Calculations on a (100) slab of AgHg2AlS4 (I-42m, #121) (5.8 Å slab) with DFT (LDA) yield a conduction band minimum below the vacuum level of 4.41 eV.